Formula, Space group, Case, observed, Functional, Result
rock-salt RbCl, Fm-3m, -, "density 2.797 g/cm³ (cubic, single crystal, 300 K), a = 6.56 Å (NaCl type (B1))", PBEsol, crystal density 2.866 g/cm3; mean distance to the closest neighbouring atom 3.272 angstrom; unit-cell edge length a 6.544 angstrom; ⟨d⟩ from the Cl site to its 6 NNs 3.272 angstrom
CdSnS2, P4/mmm, -, -, PBEsol, crystal density 5.682 g/cm3; mean distance to the closest neighbouring atom 2.779 angstrom; unit-cell edge length a 3.940 angstrom; unit-cell edge length c 5.559 angstrom; ⟨d⟩ from the Cd site to its 6 NNs 2.784 angstrom
Ga2AlN2As, P3m1, -, -, PBE, crystal density 5.012 g/cm3; mean distance to the closest neighbouring atom 2.034 angstrom; unit-cell edge length a 3.429 angstrom; unit-cell edge length c 17.53 angstrom; ⟨d⟩ from the N site to its 4 NNs 2.032 angstrom
S, P3121, -, "S (octahedral (orthorhombic), Fddd): density 2.07 g/cm³ (273 K)", PBE, crystal density 1.564 g/cm3; mean distance to the closest neighbouring atom 2.071 angstrom; unit-cell edge length c 4.407 angstrom; ⟨d⟩ from the S site to its 2 NNs 2.071 angstrom
gallium sesquioxide, P-3m1, -, "Ga2O3 (corundum, R-3c): density 6.44 g/cm³ (calculated from unit cell)", PBE, crystal density 5.297 g/cm3; mean distance to the closest neighbouring atom 1.969 angstrom; unit-cell edge length a 3.031 angstrom; unit-cell edge length c 7.388 angstrom; ⟨d⟩ from the Ga site to its 7 NNs 2.212 angstrom
CoAl2, P-3m1, ferromagnetic (10-10) sheets with alternating magnetization, -, LDA, crystal density 4.811 g/cm3; mean distance to the closest neighbouring atom 2.401 angstrom
diyttrium triselenide, R-3m, -, Y2Se3 (Fddd): density 5.13 g/cm³, PBE+D3(BJ), crystal density 5.009 g/cm3; mean distance to the closest neighbouring atom 2.791 angstrom; unit-cell edge length a 4.093 angstrom; unit-cell edge length c 28.43 angstrom; ⟨d⟩ from the Y site to its 6 NNs 2.870 angstrom
B3 magnesium monosulfide, -, -, a = 5.62 Å (zincblende); MgS (Fm-3m): density 2.68 g/cm³ (pycnometry), r2SCAN, crystal density 2.062 g/cm3; mean distance to the closest neighbouring atom 2.452 angstrom; unit-cell edge length a 5.663 angstrom; ⟨d⟩ from the Mg site to its 4 NNs 2.452 angstrom